Formula & Space group & Case & Method & Remark & Result \\
\hline
C15 Ni2Sc & - & - & DFT-PBEsol & - & density of electronic states g(E) within roughly 0.2 eV on either side of the Fermi level 0.714 states/eV per atom \\
GdPdSn & #189 & at the lattice parameters of GdPdAl & PBEsol+SOC & - & density of electronic states g(E) within roughly 0.2 eV on either side of the Fermi level 0.348 states/eV per atom; highest spin moment of any atom 6.770 Bohr magnetons; maximum magnitude of the site-projected orbital moment 0.035 Bohr magnetons \\
Au2SbTl & #123 & - & DFT-PBEsol & - & density of electronic states g(E) within roughly 0.2 eV on either side of the Fermi level 0.421 states/eV per atom; avg. Fermi velocity v_F 10.08 10⁵ m/s \\
AuBiCd2Sn & #156 & - & SCAN+rVV10 & - & density of electronic states g(E) within roughly 0.2 eV on either side of the Fermi level 0.430 states/eV per atom \\
GeNb & #71 & - & MS2 & - & density of electronic states g(E) within roughly 0.2 eV on either side of the Fermi level 0.276 states/eV per atom; avg. Fermi velocity v_F 3.397 10⁵ m/s \\
NbS2 (niobium disulphide) & #160 & - & r²SCAN+D3(BJ) & - & density of electronic states g(E) within roughly 0.2 eV on either side of the Fermi level 0.689 states/eV per atom \\
F6RbRuTl & #216 & at the lattice parameters of KTlRuF6 & DFT-r2SCAN & doubtful: the average over energy may be far from the value at the Fermi level itself, and can even change the other way & density of electronic states g(E) within roughly 0.2 eV on either side of the Fermi level 0.883 states/eV per atom \\
Au2In2Sb & #156 & - & WC & - & density of electronic states g(E) within roughly 0.2 eV on either side of the Fermi level 0.406 states/eV per atom \\
Au2Ga2Sr & #70 & - & optB88-vdW & - & density of electronic states g(E) within roughly 0.2 eV on either side of the Fermi level 0.486 states/eV per atom \\
HgSe2Sn4Te3 & #160 & - & DFT-PBEsol & - & density of electronic states g(E) within roughly 0.2 eV on either side of the Fermi level 0.179 states/eV per atom \\
MoNbW6 & #123 & - & DFT-r2SCAN & - & density of electronic states g(E) within roughly 0.2 eV on either side of the Fermi level 0.351 states/eV per atom \\
Au4HfZn & #12 & - & DFT-HSE06 & - & density of electronic states g(E) within roughly 0.2 eV on either side of the Fermi level 0.254 states/eV per atom \\
AgCu2Ir & #10 & - & optB86b-vdW & - & density of electronic states g(E) within roughly 0.2 eV on either side of the Fermi level 0.730 states/eV per atom; avg. Fermi velocity v_F 3.824 10⁵ m/s \\
monoclinic tungsten diphosphide & - & +2.25% shear, axes [010] and [100] & DFT-HSE06 & - & density of electronic states g(E) within roughly 0.2 eV on either side of the Fermi level 0.178 states/eV per atom \\
Cr6InSi & #200 & under biaxial strain of -2% in the (001) plane & DFT-PBEsol & - & density of electronic states g(E) within roughly 0.2 eV on either side of the Fermi level 0.612 states/eV per atom; strain energy per atom 14.84 meV atom⁻¹; average in-plane stress (tensile positive) -9.914 GPa \\
CIn2Zr & #194 & - & BEEF-vdW & - & density of electronic states g(E) within roughly 0.2 eV on either side of the Fermi level 0.907 states/eV per atom; G_H 33.17 GPa; Young's modulus (Voigt–Reuss–Hill average) 88.36 GPa; C11 135.4 GPa; C12 67.65 GPa; C13 54.31 GPa \\